DFT results

## 2H-MoTe₂ (P63/mmc) with a substitutional N_Te density of 5.4×10²⁰ cm⁻³ (2.08% of the Te sublattice), layered bulk crystal, periodic neutral dopants, pristine r2SCAN+rVV10 cell, no SOC
TASK on r2SCAN+rVV10 geometries results
remark: not checked against measurements; its carriers are neither clearly free nor bound; the valence band edge is ill-defined
calculated mean energy of the minority-spin impurity band in the gap (above the valence band edge): 0.30 eV
calculated bottom of the minority-spin impurity band in the gap (above the valence band edge): 0.24 eV
calculated top of the minority-spin impurity band in the gap (above the valence band edge): 0.38 eV
filling of the minority-spin impurity band in the gap: 11 %
share on N of the minority-spin impurity band in the gap: 8 %
share on N's neighbors of the minority-spin impurity band in the gap: 14 %

## InAlP₂, P-4m2 phase, with 1.56% of P replaced by Si (3.4 × 10^20 cm^-3), ordered alloy, periodically repeated neutral dopants, lattice constants fixed at the undoped r2SCAN values, no SOC
TASK on r2SCAN geometries results
remark: not checked against measurements
calculated mean energy of the minority-spin impurity band in the gap (above the valence band edge): 0.32 eV
calculated bottom of the minority-spin impurity band in the gap (above the valence band edge): 0.21 eV
calculated top of the minority-spin impurity band in the gap (above the valence band edge): 0.47 eV
filling of the minority-spin impurity band in the gap: 1 %
share on Si of the minority-spin impurity band in the gap: 19 %
share on Si's neighbors of the minority-spin impurity band in the gap: 26 %

## AlN (P63mc) with C on 2.78% of the Al sites (1.3×10²¹ cm⁻³), periodic array of neutral dopants, at the undoped r2SCAN lattice, site symmetry m, no spin-orbit coupling
DFT-r2SCAN results
remark: not checked against measurements
calculated mean energy of the minority-spin impurity band in the gap (above the valence band edge): 0.91 eV
calculated bottom of the minority-spin impurity band in the gap (above the valence band edge): 0.83 eV
calculated top of the minority-spin impurity band in the gap (above the valence band edge): 0.97 eV
filling of the minority-spin impurity band in the gap: 100 %
share on C of the minority-spin impurity band in the gap: 0.0 %
share on C's neighbors of the minority-spin impurity band in the gap: 69 %

## tin-doped InP (F-43m) with a dopant concentration of 3.1×10²⁰ atoms/cm³ (1.56% of the phosphorus replaced), periodic dopant array, charge state q = 0, cell fixed to the undoped r2SCAN+rVV10 lattice, no SOC
TASK on r2SCAN geometries results
remark: not checked against measurements; its carriers are neither clearly free nor bound; the valence band edge is ill-defined
calculated mean energy of the minority-spin impurity band in the gap (above the valence band edge): 0.25 eV
calculated bottom of the minority-spin impurity band in the gap (above the valence band edge): 0.14 eV
calculated top of the minority-spin impurity band in the gap (above the valence band edge): 0.36 eV
filling of the minority-spin impurity band in the gap: 55 %
share on Sn of the minority-spin impurity band in the gap: 24 %
share on Sn's neighbors of the minority-spin impurity band in the gap: 18 %